DFT results

According to r2SCAN, Cu (copper) (Im-3m) has an interband ε2 (0.5 eV) of 0.00, an interband ε2 (0.75 eV) of 0.00, an interband ε2 (1 eV) of 0.00, an interband ε2 (1.25 eV) of 0.04, an interband ε2 (1.5 eV) of 1.5 and an interband ε2 (2 eV) of 7.0.
According to r2SCAN, Co2NiAl (I-4m2) has a resistivity times mean free path along worst axis of 9.31 ×10⁻¹⁶ Ω m² and a spin polarisation of current of 80 %.
At the r2SCAN shifted to the HSE06 gap + spin-orbit coupling level, YBiBr6 (C2) shows a refractive index at 589 nm (perpendicular to the ab plane) of 2.19, a refractive index at 589 nm (along a) of 2.27 and a refractive index at 589 nm (along b) of 2.27.
According to r2SCAN+rVV10 shifted to the HSE06 gap, CaAgSb (P63mc) has a refractive index at long wavelengths of 3.60, an electronic permittivity of 13.0, a refractive index at 589 nm of 4.38, a birefringence at long wavelengths of 0.051, a birefringence at 589 nm of 0.099 and an onset of direct absorption at 1 per μm of 1.27 eV.
According to r2SCAN, Ta4Nb5Ru (P4/mmm) has a permittivity at 633 nm (ε1) of -8.0 and a permittivity at 633 nm (ε2) of 21.
According to r2SCAN, FeNi2Ir (P4/mmm) has a permittivity at 633 nm (ε1) of -7.2 and a permittivity at 633 nm (ε2) of 36.
According to r2SCAN, Tl2AcMnO6 (P1) has a mean electron effective mass of 0.47 electron masses.
According to r2SCAN, Sr4Zn2AlSi5 (P-6m2) has a plasma frequency of 3.76 eV, a rms Fermi velocity of 5.90 ×10⁵ m/s, a resistivity times mean free path of 22.2 ×10⁻¹⁶ Ω m², a lowest plasma frequency of 0.31 eV, a highest plasma frequency of 4.60 eV and a resistivity times mean free path along best axis of 14.8 ×10⁻¹⁶ Ω m².
According to r2SCAN, La8ScMg2 (C2/m) has a magnetisation of 0.010 T and a spin polarisation at Fermi level of -8 %.
At the r2SCAN level, Pt2Ge (I4/mmm) shows a field gradient Vzz (Ge) of -2.63 ×10²¹ V/m², a field gradient's asymmetry (Ge) of 0.00, a quadrupole coupling size (Ge) of 12.4 MHz and a highest NQR line (Ge) of 2.07 MHz.
At the r2SCAN level, PbGe4O9 (lead tetragermanate) (C2) shows a shear modulus of 50.8 GPa, a Young's modulus of 133 GPa, a Poisson ratio of 0.31, a density of 5.97 g/cm³, a hydrostatic bulk modulus of 117 GPa and a universal anisotropy index of 0.73. Experimentally, PbGe4O9 (otjisumeite) has a density of 5.77 g/cm³ (single crystal, calculated from X-ray cell).
According to r2SCAN+U, CaMnAl4SiO3(PO4)3(OH)5 (C2/m) has an elastic constant (C46) of 18.7 GPa.